{"formula": "Hf2TaNbC4", "sg": "R-3m, No. 166", "xc": "r2SCAN, for its lowest face", "surface energy [J/m²]": 1.71, "work function [eV]": 3.36}
{"formula": "Ni2Ga3", "sg": "P-3m1, No. 164", "xc": "r2SCAN meta-GGA", "shear elastic modulus [GPa]": 77, "elastic modulus (E) [GPa]": 196}